Crystal & Symmetry & Theory & Result \\
\hline
ScVB4 & P6/mmm & DFT-PBEsol & second-order elastic constant C$_{33}$ 440.2 GPa; second-order elastic constant C$_{44}$ 247.9 GPa; Poisson's ratio (Voigt–Reuss–Hill average) 0.122; aggregate compressional wave velocity V$_P$ 11.33 km/s; speed of sound (shear waves, polycrystal) 7.436 km/s; elastic Debye temperature θ$_D$ 1183 K \\
IrCu$_3$ & P4/nmm, no. 129 & DFT-PBEsol & second-order elastic constant C$_{33}$ 211.8 GPa; second-order elastic constant C$_{44}$ 125.0 GPa; Poisson's ratio (Voigt–Reuss–Hill average) 0.306; aggregate compressional wave velocity V$_P$ 4.947 km/s; speed of sound (shear waves, polycrystal) 2.614 km/s; elastic Debye temperature θ$_D$ 378.2 K \\
Cs4BeAs2 & R-3m & DFT-r2SCAN & second-order elastic constant C$_{33}$ 32.09 GPa; second-order elastic constant C$_{44}$ 4.39 GPa; Poisson's ratio (Voigt–Reuss–Hill average) 0.308; aggregate compressional wave velocity V$_P$ 2.417 km/s; speed of sound (shear waves, polycrystal) 1.272 km/s; elastic Debye temperature θ$_D$ 120.5 K \\
Ti$_3$TaRu$_2$ & P4/mmm, no. 123 & DFT-PBEsol & second-order elastic constant C$_{33}$ 296.1 GPa; second-order elastic constant C$_{44}$ 92.55 GPa; Poisson's ratio (Voigt–Reuss–Hill average) 0.297; aggregate compressional wave velocity V$_P$ 5.811 km/s; speed of sound (shear waves, polycrystal) 3.123 km/s; elastic Debye temperature θ$_D$ 420.5 K \\
Y$_5$InSe$_4$ & I4/m, no. 87 & DFT-PBEsol & second-order elastic constant C$_{33}$ 192.3 GPa; second-order elastic constant C$_{44}$ 24.26 GPa; Poisson's ratio (Voigt–Reuss–Hill average) 0.268; aggregate compressional wave velocity V$_P$ 4.674 km/s; speed of sound (shear waves, polycrystal) 2.630 km/s; elastic Debye temperature θ$_D$ 301.2 K \\
Mg$_2$HgZnSe$_4$ & I$\bar{4}$2m, no. 121 & DFT-PBEsol & second-order elastic constant C$_{33}$ 64.31 GPa; second-order elastic constant C$_{44}$ 23.72 GPa; Poisson's ratio (Voigt–Reuss–Hill average) 0.352; aggregate compressional wave velocity V$_P$ 3.855 km/s; speed of sound (shear waves, polycrystal) 1.842 km/s; elastic Debye temperature θ$_D$ 208.8 K \\
PbCd2HgSe4 & I-42m & SOGGA & second-order elastic constant C$_{33}$ 54.42 GPa; second-order elastic constant C$_{44}$ 3.24 GPa; largest normal-mode wavenumber at the simulation cell's Brillouin-zone center 177.8 1/cm; Poisson's ratio (Voigt–Reuss–Hill average) 0.450; aggregate compressional wave velocity V$_P$ 2.894 km/s; speed of sound (shear waves, polycrystal) 0.874 km/s \\
In$_3$AlAs$_2$Sb$_2$ & R3m, no. 160 & DFT-PBEsol & second-order elastic constant C$_{33}$ 95.07 GPa; second-order elastic constant C$_{44}$ 21.66 GPa; Poisson's ratio (Voigt–Reuss–Hill average) 0.301; estimated Vickers hardness (empirical correlation) 3.485 GPa \\
Nb$_5$Ir$_4$Rh & P4/mmm, no. 123 & DFT-PBEsol & second-order elastic constant C$_{33}$ 437.1 GPa; second-order elastic constant C$_{44}$ 140.0 GPa; Poisson's ratio (Voigt–Reuss–Hill average) 0.324; aggregate compressional wave velocity V$_P$ 5.400 km/s; speed of sound (shear waves, polycrystal) 2.755 km/s; elastic Debye temperature θ$_D$ 368.5 K \\
Ta$_5$Nb$_2$N$_7$ & P$\bar{6}$m2, no. 187 & DFT-PBEsol & second-order elastic constant C$_{33}$ 842.3 GPa; second-order elastic constant C$_{44}$ 249.1 GPa; Poisson's ratio (Voigt–Reuss–Hill average) 0.216 \\
VTaNbC$_3$ & P3m1, no. 156 & DFT-HSE06 & second-order elastic constant C$_{33}$ 608.5 GPa; second-order elastic constant C$_{44}$ 260.3 GPa; Poisson's ratio (Voigt–Reuss–Hill average) 0.217 \\
TaNb$_2$Si$_2$ & P4/mbm, no. 127 & DFT-PBEsol & second-order elastic constant C$_{33}$ 316.7 GPa; second-order elastic constant C$_{44}$ 142.1 GPa; largest normal-mode wavenumber at the simulation cell's Brillouin-zone center 474.7 1/cm; mixing energy relative to Nb$_3$Si$_2$ and Ta$_3$Si$_2$ in the P4/mbm structure -22.36 meV/atom; Poisson's ratio (Voigt–Reuss–Hill average) 0.255; aggregate compressional wave velocity V$_P$ 6.470 km/s \\
Ti$_2$V$_3$Fe & R$\bar{3}$m, no. 166 & HSE12 & second-order elastic constant C$_{33}$ 353.4 GPa; second-order elastic constant C$_{44}$ 96.39 GPa; Poisson's ratio (Voigt–Reuss–Hill average) 0.313 \\
La$_3$AuGa$_3$Ge$_2$ & P$\bar{6}$2m, no. 189 & DFT-PBEsol & second-order elastic constant C$_{33}$ 145.6 GPa; second-order elastic constant C$_{44}$ 58.15 GPa; Poisson's ratio (Voigt–Reuss–Hill average) 0.345 \\
SrAuP & I4$_1$md, no. 109 & DFT-PBEsol & second-order elastic constant C$_{33}$ 157.6 GPa; second-order elastic constant C$_{44}$ 33.91 GPa; Poisson's ratio (Voigt–Reuss–Hill average) 0.290; aggregate compressional wave velocity V$_P$ 4.002 km/s; speed of sound (shear waves, polycrystal) 2.177 km/s; elastic Debye temperature θ$_D$ 256.2 K \\
TaMo2C2 & P4/mbm & DFT-PBEsol & second-order elastic constant C$_{33}$ 495.1 GPa; second-order elastic constant C$_{44}$ 127.6 GPa; largest normal-mode wavenumber at the simulation cell's Brillouin-zone center 525.2 1/cm; Poisson's ratio (Voigt–Reuss–Hill average) 0.426 \\
Ti$_3$Ir$_2$In$_3$ & P$\bar{6}$2m, no. 189 & DFT-PBEsol & second-order elastic constant C$_{33}$ 266.2 GPa; second-order elastic constant C$_{44}$ 76.29 GPa; Poisson's ratio (Voigt–Reuss–Hill average) 0.288; aggregate compressional wave velocity V$_P$ 4.914 km/s; speed of sound (shear waves, polycrystal) 2.679 km/s; elastic Debye temperature θ$_D$ 344.0 K \\
TaIrCo & P6$_3$/mmc, no. 194 & HISS & second-order elastic constant C$_{33}$ 610.7 GPa; second-order elastic constant C$_{44}$ 143.7 GPa; Poisson's ratio (Voigt–Reuss–Hill average) 0.286 \\
Pt$_2$NiCuAl$_6$ & P3m1, no. 156 & DFT-PBEsol & second-order elastic constant C$_{33}$ 301.7 GPa; second-order elastic constant C$_{44}$ 82.02 GPa; Poisson's ratio (Voigt–Reuss–Hill average) 0.260; aggregate compressional wave velocity V$_P$ 5.819 km/s; speed of sound (shear waves, polycrystal) 3.314 km/s; elastic Debye temperature θ$_D$ 444.5 K \\
Pd$_7$SnP$_2$Te$_2$ & I4/mmm, no. 139 & DFT-PBEsol & second-order elastic constant C$_{33}$ 203.0 GPa; second-order elastic constant C$_{44}$ 31.40 GPa; Poisson's ratio (Voigt–Reuss–Hill average) 0.346 \\
Au2Ni3Sn2 & R-3m & DFT-PBEsol & second-order elastic constant C$_{33}$ 217.9 GPa; second-order elastic constant C$_{44}$ 29.07 GPa; Poisson's ratio (Voigt–Reuss–Hill average) 0.383; aggregate compressional wave velocity V$_P$ 4.024 km/s; speed of sound (shear waves, polycrystal) 1.750 km/s; elastic Debye temperature θ$_D$ 236.4 K \\
Ti$_3$GaN & P4/mbm, no. 127 & DFT-PBEsol & second-order elastic constant C$_{33}$ 243.6 GPa; second-order elastic constant C$_{44}$ 41.45 GPa; Poisson's ratio (Voigt–Reuss–Hill average) 0.344; aggregate compressional wave velocity V$_P$ 6.805 km/s; speed of sound (shear waves, polycrystal) 3.320 km/s; elastic Debye temperature θ$_D$ 467.7 K \\
Zr$_3$Ru$_2$NiGa$_3$ & P$\bar{6}$2m, no. 189 & DFT-PBEsol & second-order elastic constant C$_{33}$ 219.1 GPa; second-order elastic constant C$_{44}$ 90.90 GPa; Poisson's ratio (Voigt–Reuss–Hill average) 0.311; aggregate compressional wave velocity V$_P$ 5.523 km/s; speed of sound (shear waves, polycrystal) 2.891 km/s; elastic Debye temperature θ$_D$ 381.4 K \\
SnPtS$_2$Te$_2$ & P3m1, no. 156 & HSE06+D3(BJ) & second-order elastic constant C$_{33}$ 34.71 GPa; second-order elastic constant C$_{44}$ 20.37 GPa; Poisson's ratio (Voigt–Reuss–Hill average) 0.337 \\
AgHg$_2$AlTe$_4$ & I$\bar{4}$2m, no. 121 & GAM & second-order elastic constant C$_{33}$ 38.76 GPa; second-order elastic constant C$_{44}$ 17.78 GPa; Poisson's ratio (Voigt–Reuss–Hill average) 0.307 \\
Ti$_3$Ru$_2$Pt & P4/mmm, no. 123 & DFT-PBEsol & second-order elastic constant C$_{33}$ 311.9 GPa; second-order elastic constant C$_{44}$ 80.73 GPa; Poisson's ratio (Voigt–Reuss–Hill average) 0.347; aggregate compressional wave velocity V$_P$ 5.624 km/s; speed of sound (shear waves, polycrystal) 2.721 km/s; elastic Debye temperature θ$_D$ 373.2 K \\
HfMoCN & P31m, no. 157 & DFT-PBEsol & second-order elastic constant C$_{33}$ 546.1 GPa; second-order elastic constant C$_{44}$ 131.2 GPa; Poisson's ratio (Voigt–Reuss–Hill average) 0.307 \\
Ti$_6$BP$_2$ & P$\bar{6}$2m, no. 189 & DFT-PBEsol & second-order elastic constant C$_{33}$ 282.5 GPa; second-order elastic constant C$_{44}$ 130.7 GPa; Poisson's ratio (Voigt–Reuss–Hill average) 0.222; aggregate compressional wave velocity V$_P$ 8.270 km/s; speed of sound (shear waves, polycrystal) 4.943 km/s; elastic Debye temperature θ$_D$ 682.0 K \\
ZnIn$_2$Se$_4$ & P$\bar{4}$2m, no. 111 & DFT-r2SCAN & second-order elastic constant C$_{33}$ 56.04 GPa; second-order elastic constant C$_{44}$ 30.73 GPa; Poisson's ratio (Voigt–Reuss–Hill average) 0.274; aggregate compressional wave velocity V$_P$ 3.608 km/s; speed of sound (shear waves, polycrystal) 2.012 km/s; elastic Debye temperature θ$_D$ 221.6 K \\
La2RhAl4Ge2 & I4/mmm & DFT-PBEsol & second-order elastic constant C$_{33}$ 182.9 GPa; second-order elastic constant C$_{44}$ 48.55 GPa; Poisson's ratio (Voigt–Reuss–Hill average) 0.236; aggregate compressional wave velocity V$_P$ 5.298 km/s; speed of sound (shear waves, polycrystal) 3.114 km/s; elastic Debye temperature θ$_D$ 376.1 K \\
Zr$_6$AlAs$_2$ & P$\bar{6}$2m, no. 189 & DFT-PBEsol & second-order elastic constant C$_{33}$ 177.5 GPa; second-order elastic constant C$_{44}$ 77.98 GPa; Poisson's ratio (Voigt–Reuss–Hill average) 0.276; aggregate compressional wave velocity V$_P$ 5.649 km/s; speed of sound (shear waves, polycrystal) 3.143 km/s; elastic Debye temperature θ$_D$ 385.5 K \\
YGeS & I4/mmm, no. 139 & DFT-PBEsol & second-order elastic constant C$_{33}$ 150.4 GPa; second-order elastic constant C$_{44}$ 39.06 GPa; Poisson's ratio (Voigt–Reuss–Hill average) 0.239; aggregate compressional wave velocity V$_P$ 5.507 km/s; speed of sound (shear waves, polycrystal) 3.225 km/s; elastic Debye temperature θ$_D$ 390.7 K \\